{"formula": "monoclinic LiAgF4", "sg": "P2_1/c", "case": "+3% uniaxial strain along [100]", "xc": "DFT-PBEsol", "remark": "doubtful", "conduction-band effective mass [mₑ]": 3.46}
{"formula": "As6SSe4Te4", "case": "atomically thin sheet, on the lattice of Sb6SSe4Te4", "xc": "DFT-r2SCAN", "remark": "doubtful: a control may not isolate what it is meant to, or may not be quite as described", "conduction-band effective mass [mₑ]": 0.27}
{"formula": "orthorhombic Pb2BiTaO6", "sg": "Amm2", "case": "-2.25% biaxial strain in the (001) plane", "xc": "DFT-PBEsol", "conduction-band effective mass [mₑ]": 0.53}
{"formula": "monoclinic YSc3Al2N6", "sg": "Cm", "case": "-1.5% uniaxial strain along [001], other dimensions held", "xc": "DFT-PBE", "conduction-band effective mass [mₑ]": 0.29}
{"formula": "orthorhombic BaSrZr2O6", "sg": "Pmm2", "case": "-0.75% biaxial strain in the (001) plane", "xc": "DFT-PBE", "conduction-band effective mass [mₑ]": 0.62}
{"formula": "triclinic YTaIBr7", "sg": "P1", "xc": "r2SCAN+rVV10", "conduction-band effective mass [mₑ]": 1.62}
{"formula": "cubic Rb2KAsF6", "sg": "Fm-3m", "xc": "DFT-r2SCAN", "remark": "doubtful", "conduction-band effective mass [mₑ]": 1.31}
{"formula": "monoclinic GeSi11", "sg": "Cm", "case": "on the lattice of SnSi11", "xc": "GFN1-xTB (tight binding)", "remark": "doubtful", "conduction-band effective mass [mₑ]": 0.37}
{"formula": "tetragonal SnMgO2", "sg": "P4/nmm", "xc": "DFT (LDA)", "remark": "doubtful", "conduction-band effective mass [mₑ]": 0.37}
{"formula": "rhombohedral AgTaO3", "sg": "R-3c", "xc": "r2SCAN+rVV10", "conduction-band effective mass [mₑ]": 0.47}
{"formula": "Hf2SSe3", "sg": "P3m1", "xc": "PBE+D3(BJ)", "remark": "doubtful: the gap is so narrow that the bands may be inverted", "conduction-band effective mass [mₑ]": 0.44}
{"formula": "monoclinic ZrSn2S6", "sg": "C2/m", "case": "-0.75% biaxial strain in the (001) plane", "xc": "r2SCAN+D3(BJ)", "conduction-band effective mass [mₑ]": 0.75}
{"formula": "monoclinic LaScTa2O8", "sg": "Cm", "xc": "DFT-PBE", "remark": "doubtful", "conduction-band effective mass [mₑ]": 1.64}
{"formula": "monoclinic In2Ga3AlN6", "sg": "Cm", "case": "+0.75% biaxial strain in the (100) plane", "xc": "DFT-PBEsol", "conduction-band effective mass [mₑ]": 0.10}
{"formula": "tetragonal Cd7S5Se2", "sg": "I-4m2", "xc": "DFT (LDA)", "conduction-band effective mass [mₑ]": 0.07}
{"formula": "rhombohedral Hf5SiN8", "sg": "R-3m", "case": "at 10 GPa", "xc": "DFT-PBEsol", "conduction-band effective mass [mₑ]": 0.32}